{"formula": "Mg2 P2 Sr1", "sg": "P-3m1", "case": "+2.4% uniaxial strain along [0001]", "xc": "r2SCAN", "remark": "without LO-TO splitting", "highest optical phonon frequency at Γ [cm⁻¹]": 314}